DFT results

According to r2SCAN meta-GGA, an O atom (bonded to 2 In and 1 Zn; 3.01 Å from the defect) at an O vacancy (charge 0; the missing O was bonded to 3 In; nearest metals In at 1.9 Å, In at 1.9 Å, In at 2.5 Å, In at 3.0 Å and Ga at 3.4 Å) in a-In–Ga–Zn–O with cation ratio In:Ga:Zn = 3:2:1 (remark: such values missed their lab check; a learned potential made the glass) has a C_Q (e²qQ/h) of ¹⁷O of 4.39 MHz and a η (EFG) of 0.32.